monoclinic Mg3HfTi5O3N6 [#12] was studied in DFT-r2SCAN, where its compression modulus equals 235 GPa. Within DFT-r2SCAN, cubic CoNi7 [#225] is found to have a compression modulus of 217 GPa. Within r2SCAN+U, orthorhombic TaMoO4 [#65] is found to have a compression modulus of 228 GPa. Cu2NiAlS4 [P-42m] was studied in DFT-r2SCAN, where its compression modulus equals 85 GPa. tetragonal Li6MgTe4 [#137] was studied in DFT-r2SCAN, where its compression modulus equals 27 GPa. wolframite-type NiMoO4 [P2/c] was studied in r2SCAN+U+rVV10, where its compression modulus equals 173 GPa. KMn8O16 [P4/n] was studied in DFT-PBEsol, where its compression modulus equals 146 GPa. Ga2GeSiTe2 [R3m] was studied in r2SCAN+rVV10, where its compression modulus equals 34 GPa. Within r2SCAN+rVV10, hexagonal SrPdAs [#194] is found to have a compression modulus of 74 GPa. orthorhombic ThMn7Pt24 [#38] was studied in DFT-r2SCAN, where its compression modulus equals 211 GPa. orthorhombic Ga3BO6 [#62] was studied in r2SCAN+rVV10, where its compression modulus equals 219 GPa. tetragonal ordered Ge0.5Si0.5Se2 [#82] was studied in r2SCAN+rVV10, where its compression modulus equals 25 GPa.